DFT results

1. Cs₂PSe₅ in P1̄, No. 2, neutral V(Se) (site 5 of 5), calculated in a cell of 32 atoms: DD-PBE0 calculated max. energy gap near EF 2.613 eV, calculated highest occupied to lowest unoccupied eigenvalue gap 2.613 eV
2. NaBiZr2O6 in R3, N substituting for O (4-fold site), 1 in 18: HSE06 substitutional energy 5.19 eV
3. FeCo3Ge in Cmcm, (110) surface, 7.6 Å film: PBEsol net magnetic moment μ 1.33 Bohr magnetons per atom
4. TiTa₂Ge₆, (001) film, film thickness ca. 14 Å, {0001} surface in the underlying hexagonal setting, Mo substitution at the outermost Ta positions: PBEsol density of states N(E) averaged over approximately EF ± 0.2 eV 0.661 states/eV per atom
5. Mg₂B in C2/m, No. 12, C(B), 1 out of 18: r²SCAN-L density of states N(E) averaged over approximately EF ± 0.4 eV 0.298 states/eV per atom
6. Pd₂InF₈ in C2/m, No. 12, O(F) (site 3 of 3), 1 out of 24: BEEF-vdW (remark: doubtful: the average over energy may be far from the value at the Fermi level itself, and can even change the other way) density of states N(E) averaged over approximately EF ± 0.4 eV 0.325 states/eV per atom
7. RhAg₈ in I4/mmm, No. 139: HSEsol density of states N(E) averaged over approximately EF ± 0.4 eV 0.329 states/eV per atom
8. ZrTi₄NbN₆ in P3m1, No. 156: r2SCAN density of states N(E) averaged over approximately EF ± 0.4 eV 0.404 states/eV per atom